Calculated properties

Task: estimate the rev-vdW-DF2 result for CrB-type vanadium monoboride [Cmcm].
Answer: highest phonon wavenumber, LO-TO splitting not included 806 cm-1, ZPE 0.087 eV per atom and lattice vibrational entropy at T = 298 K per mol of formula units 23.7 J/(mol K)

Task: estimate the rev-vdW-DF2 result for cuprite dicopper oxide.
Answer: highest phonon wavenumber, LO-TO splitting not included 625 cm-1, ZPE 0.049 eV per atom and lattice vibrational entropy at T = 298 K per mol of formula units 96.8 J/(mol K)

Q: What does rev-vdW-DF2 give for Ta3I7 [Cmce]?
A: The highest phonon wavenumber, LO-TO splitting not included is 197 cm-1, the ZPE is 0.020 eV per atom and the lattice vibrational entropy at T = 298 K per mol of formula units is 447.2 J/(mol K).

Task: estimate the rev-vdW-DF2 result for NiP [Pbca].
Answer: highest phonon wavenumber, LO-TO splitting not included 380 cm-1, ZPE 0.045 eV per atom and lattice vibrational entropy at T = 298 K per mol of formula units 49.1 J/(mol K)

Q: What does rev-vdW-DF2 give for monoclinic copper dibromide (CuBr<sub>2</sub>) [C2/m] (remark: has imaginary modes; open d shells are described poorly without a U)?
A: The highest phonon wavenumber, LO-TO splitting not included is 230 cm-1, the ZPE is 0.019 eV per atom and the lattice vibrational entropy at T = 298 K per mol of formula units is 146.7 J/(mol K).

Task: estimate the rev-vdW-DF2 result for tau-Ni<sub>23</sub>B<sub>6</sub>.
Answer: highest phonon wavenumber, LO-TO splitting not included 561 cm-1, ZPE 0.049 eV per atom and lattice vibrational entropy at T = 298 K per mol of formula units 704.2 J/(mol K)

Q: What does rev-vdW-DF2 give for rhombohedral scandium(III) iodide (ScI<sub>3</sub>) [R-3]?
A: The highest phonon wavenumber, LO-TO splitting not included is 250 cm-1, the ZPE is 0.019 eV per atom and the lattice vibrational entropy at T = 298 K per mol of formula units is 190.2 J/(mol K).